r²SCAN with semicore states predicts that an O atom (bonded to 4 In at 2.13 to 2.35 Å) in melt-quenched amorphous InGaZnO4 (quench rate 270 K/ps) (defect-free, quenched sample 6) (remark: such values missed their lab check; a learned potential made the glass) has a NQCC C_Q for ¹⁷O of -2.19 MHz.